Simulation summary

cubic Zn4SeS3 (space group P-43m, #215) / r2SCANh (remark: doubtful: it includes the strain energy of another functional's geometry) / energy of mixing from ZnS and ZnSe in the F-43m structure 5.360 meV/atom